{"formula": "CuAu-ordered copper aluminium disulphide", "xc": "DFT (r2SCAN)", "Δa/a0 in percent at a ΔV/V0 of 1%": 0.30, "per cent change in c-axis length for a unit-cell volume change of 1 per cent": 0.39}
{"formula": "iron(II) diphosphate", "sg": "P2_1/c, #14", "xc": "r2SCAN+U", "Δa/a0 in percent at a ΔV/V0 of 1%": 0.36, "axial strain εb (%) at a volume strain of 1%": 0.02, "per cent change in c-axis length for a unit-cell volume change of 1 per cent": 0.66}
{"formula": "CuZn2GaTe4", "sg": "I-42m, #121", "xc": "r2SCAN+rVV10", "Δa/a0 in percent at a ΔV/V0 of 1%": 0.34, "per cent change in c-axis length for a unit-cell volume change of 1 per cent": 0.33}
{"formula": "V3GaC2", "sg": "P6_3/mmc, #194", "xc": "DFT (r2SCAN)", "Δa/a0 in percent at a ΔV/V0 of 1%": 0.33, "per cent change in c-axis length for a unit-cell volume change of 1 per cent": 0.34}
{"formula": "TiMn2", "sg": "P63/mmc", "xc": "DFT (r2SCAN)", "Δa/a0 in percent at a ΔV/V0 of 1%": 0.35, "per cent change in c-axis length for a unit-cell volume change of 1 per cent": 0.31}
{"formula": "Bi3AsTe6", "sg": "R3m, #160", "xc": "r2SCAN+rVV10", "Δa/a0 in percent at a ΔV/V0 of 1%": 0.16, "per cent change in c-axis length for a unit-cell volume change of 1 per cent": 0.67}
{"formula": "Ag2InGaSe4", "sg": "I-4, #82", "xc": "r2SCAN+rVV10", "Δa/a0 in percent at a ΔV/V0 of 1%": 0.29, "per cent change in c-axis length for a unit-cell volume change of 1 per cent": 0.42}
{"formula": "NiPtSi2", "sg": "P2_1/m, #11", "xc": "DFT (r2SCAN)", "Δa/a0 in percent at a ΔV/V0 of 1%": 0.29, "axial strain εb (%) at a volume strain of 1%": 0.35, "per cent change in c-axis length for a unit-cell volume change of 1 per cent": 0.36}
{"formula": "V3GaN", "sg": "Cmcm, #63", "xc": "DFT (r2SCAN)", "Δa/a0 in percent at a ΔV/V0 of 1%": 0.27, "axial strain εb (%) at a volume strain of 1%": 0.50, "per cent change in c-axis length for a unit-cell volume change of 1 per cent": 0.23}
{"formula": "melilite-type Sr2CuSi2O7", "xc": "DFT (r2SCAN)", "Δa/a0 in percent at a ΔV/V0 of 1%": 0.27, "per cent change in c-axis length for a unit-cell volume change of 1 per cent": 0.46}
{"formula": "FeB-type manganese monoboride", "xc": "DFT (r2SCAN)", "Δa/a0 in percent at a ΔV/V0 of 1%": 0.43, "axial strain εb (%) at a volume strain of 1%": 0.26, "per cent change in c-axis length for a unit-cell volume change of 1 per cent": 0.31}
{"formula": "gamma-BiB3O6", "sg": "P21/c", "xc": "DFT (r2SCAN)", "Δa/a0 in percent at a ΔV/V0 of 1%": 0.31, "axial strain εb (%) at a volume strain of 1%": 0.27, "per cent change in c-axis length for a unit-cell volume change of 1 per cent": 0.41}